DFT results

Q: What does GGA-PBE give for ordered ZnSe0.75Te0.25 in Cm (+1% uniaxial strain along [010])?
A: The V/N is 25.1 Å3/atom.

Q: What does r²SCAN give for ordered GaAs0.25Sb0.5P0.25 in Pm (on the lattice of In4AsSb2P)?
A: The average nearest-neighbor distance is 2.628 Å and the mean distance between the gallium site and the 4 closest atoms is 2.725 Å.